Computed values

- a-GaZnO (Ga:Zn = 1:5), Zn atom (bonded to 4 O; 3.61 Å from the defect) at an O vacancy holding two H (charge +2; as one H on metal and a hydroxyl; the missing O was bonded to 1 Ga and 3 Zn; nearest metals Ga at 1.7 Å, Zn at 2.1 Å, Zn at 2.1 Å, Zn at 2.3 Å and Zn at 3.4 Å): LAK on r2SCAN geometries (remark: such values missed their lab check; a learned potential made the glass) nuclear quadrupole coupling constant C_Q of ⁶⁷Zn 25.0 MHz